orthorhombic BeHgS2(010) surface (space group Pmn2_1, #31), 22.9 Å slab; LDA; ionization potential 5.7 eV
orthorhombic In4GaAlSb6 (space group Pmm2, #25), Pb incorporated on the In sublattice (site 2 of 4), site fraction 1/8; HSE06; substitutional energy 0.3 eV
triclinic RhCo3Ag2 (space group P1, #1); HSE06; calculated VBM–CBM gap 0.0 eV
Sn2GeS3, isolated sheet; WC; ionization potential 4.6 eV
trigonal Cd3ZnS4 (space group P3m1, #156), Ga incorporated on the Zn sublattice (site 1 of 2), site fraction 1/6; r²SCAN+rVV10 (remark: doubtful: it includes the strain energy of another functional's geometry); substitutional energy 1.4 eV
rhombohedral CoPtNi3(11-20) surface (space group R3m, #160), 7.7 Å slab; r²SCAN; work function Φ 4.5 eV
γ-titanium monoaluminide (space group P4/mmm, #123), In incorporated on the Al sublattice, site fraction 1/16; r²SCAN; substitutional energy 0.5 eV
monoclinic ScIn3S6(010) surface (space group P2_1/m, #11), 3.8 Å slab; HISS; calculated VBM–CBM gap 3.1 eV
orthorhombic Al2BAs3 (space group Imm2, #44), neutral As vacancy (next to 1 B), periodic cell with 30 atoms; MS1; calculated largest Eg near the Fermi energy 0.950 eV; calculated energy gap between occupied and unoccupied states 0.000 eV
tetragonal FeAuZn(110) surface (space group P4/nmm, #129), 8.3 Å slab; PBEsol; density of states N(E) averaged over approximately EF ± 0.2 eV 0.682 states/eV per atom; spin polarization near EF -31.45 %; max. atomic spin moment ms 2.389 μB
B6P (space group R-3m); r²SCAN; electron effective mass 0.36 m₀
Co3Ga, thin film exposing the (100) face, thickness ~7 Å, Al replacing the outermost Ga atoms; PBEsol; mean NN distance 2.402 Å; thickness d from the bottommost to the topmost atom 5.589 Å; substituent–host nearest-neighbor distance in the film 2.513 Å